Fe-Co compound FeCo5 in P4/mmm, tetragonal, (110)-oriented surface, 10.4 Å thick layer | r²SCAN | mean distance to the nearest neighbour 2.451 Å | distance between the film's outermost nuclei 8.803 Å | shortest distance between two atoms 2.437 Å
Co-Au-Ag-In compound CoAu2AgIn in P3m1, trigonal, (11-20)-oriented surface, 4.3 Å thick layer | r²SCAN | mean distance to the nearest neighbour 2.656 Å | distance between the film's outermost nuclei 2.854 Å | shortest distance between two atoms 2.579 Å
PbFCl-type BaFI, (100)-oriented surface, 9.2 Å thick layer | PBEsol | mean distance to the nearest neighbour 2.878 Å | distance between the film's outermost nuclei 7.312 Å | shortest distance between two atoms 2.545 Å
Sc3RhGaAl2Sn2 in Amm2, orthorhombic, (010)-oriented surface, 12.0 Å thick layer | r²SCAN | mean distance to the nearest neighbour 2.677 Å | distance between the film's outermost nuclei 10.37 Å | shortest distance between two atoms 2.531 Å
RbIF in I4/mmm, tetragonal, (001)-oriented surface, 10.3 Å thick layer | r²SCAN | mean distance to the nearest neighbour 2.856 Å | distance between the film's outermost nuclei 8.788 Å
Ga-Sn-Bi compound Ga2Sn2Bi in I4/mmm, tetragonal, (101)-oriented surface, 7.5 Å thick layer | r²SCAN | mean distance to the nearest neighbour 2.782 Å | distance between the film's outermost nuclei 6.764 Å | shortest distance between two atoms 2.633 Å
Hf4CN3 in P-3m1, (10-10) surface, 13.6 Å film | r²SCAN | mean distance to the nearest neighbour 2.228 Å | distance between the film's outermost nuclei 12.47 Å | shortest distance between two atoms 2.162 Å
Ca3Ir2Zn3 in Cmcm, (001) surface, 22.2 Å film | r²SCAN | mean distance to the nearest neighbour 2.663 Å | distance between the film's outermost nuclei 21.34 Å | shortest distance between two atoms 2.429 Å
LaV6Sn6 in P6/mmm, (10-11) surface, 12.7 Å film | PBEsol | mean distance to the nearest neighbour 2.651 Å | distance between the film's outermost nuclei 11.77 Å | shortest distance between two atoms 2.372 Å
Ti3Se4 (titanium selenide) in C2/m, monoclinic, (010)-oriented surface, 3.5 Å thick layer | r²SCAN | mean distance to the nearest neighbour 2.497 Å | distance between the film's outermost nuclei 2.500 Å | shortest distance between two atoms 2.496 Å
Ir-Zn-Ga compound Ir2ZnGa in P4/mmm, tetragonal, (110)-oriented surface, 10.6 Å thick layer | r²SCAN | mean distance to the nearest neighbour 2.565 Å | distance between the film's outermost nuclei 8.794 Å | shortest distance between two atoms 2.514 Å
V-Cr compound V5Cr4 in I4/mmm, tetragonal, (110)-oriented surface, 12.3 Å thick layer | r²SCAN | mean distance to the nearest neighbour 2.454 Å | distance between the film's outermost nuclei 10.15 Å | shortest distance between two atoms 2.436 Å
Y-Al compound YAl, thin (001)-oriented layer, thickness ≈ 11 Å, In substituted for the outermost Al | PBEsol | mean distance to the nearest neighbour 2.936 Å | height between the outermost atoms 9.314 Å | distance from a replaced site to the nearest atom of the rest of the film 2.890 Å
Ba2Se3 (barium selenide) in P-1, triclinic, (010)-oriented surface, 4.9 Å thick layer | HSE06 | mean distance to the nearest neighbour 2.861 Å | distance between the film's outermost nuclei 3.037 Å | shortest distance between two atoms 2.724 Å
Sr5N2S2 in C2/m, monoclinic, (100)-oriented surface, 11.3 Å thick layer | HSE06 | mean distance to the nearest neighbour 2.651 Å | distance between the film's outermost nuclei 8.865 Å | shortest distance between two atoms 2.465 Å
V-Co compound V3Co7 in C2/m, monoclinic, (100)-oriented surface, 12.4 Å thick layer | r²SCAN (remark: doubtful) | mean distance to the nearest neighbour 2.400 Å | distance between the film's outermost nuclei 11.14 Å | shortest distance between two atoms 2.373 Å
Ti-Bi compound TiBi2, thin (101)-oriented layer, thickness ≈ 9 Å, As substituted for the outermost Bi | PBEsol | mean distance to the nearest neighbour 2.708 Å | height between the outermost atoms 6.688 Å | distance from a replaced site to the nearest atom of the rest of the film 2.505 Å
Ti-Ru-Fe compound Ti6RuFe, thin (100)-oriented layer, ~11 Å thick ({110} of the parent tetragonal lattice), outermost Fe replaced by Ni | PBEsol | mean distance to the nearest neighbour 2.564 Å | height between the outermost atoms 8.386 Å | distance from a replaced site to the nearest atom of the rest of the film 2.487 Å
Hf2PdCu2 in P4/mbm, (100) surface, 13.6 Å film | r²SCAN | mean distance to the nearest neighbour 2.561 Å | distance between the film's outermost nuclei 12.16 Å | shortest distance between two atoms 2.423 Å
La2IrRhB2N2 in P-4m2, tetragonal, (001)-oriented surface, 7.5 Å thick layer | r²SCAN | mean distance to the nearest neighbour 1.969 Å | distance between the film's outermost nuclei 5.093 Å | shortest distance between two atoms 1.453 Å
VO (vanadium oxide), thin (11-20)-oriented layer, thickness ≈ 9 Å, Se substituted for the outermost O | PBEsol | mean distance to the nearest neighbour 2.089 Å | height between the outermost atoms 9.714 Å | distance from a replaced site to the nearest atom of the rest of the film 2.372 Å
Ti6Ir5 in Cmmm, (010) surface, 6.3 Å film | r²SCAN | mean distance to the nearest neighbour 2.578 Å | distance between the film's outermost nuclei 4.407 Å | shortest distance between two atoms 2.490 Å
BaCuGa2 in Cmcm, (001) surface, 10.6 Å film | r²SCAN | mean distance to the nearest neighbour 2.659 Å | distance between the film's outermost nuclei 8.904 Å | shortest distance between two atoms 2.358 Å
NiS6F2 in C2/m, monoclinic, 2D form, 1-layer slab | rVV10 (remark: not the ground state) | mean distance to the nearest neighbour 2.136 Å | height between the outermost atoms 3.488 Å | lattice constant a 3.559 Å | lattice constant b 7.915 Å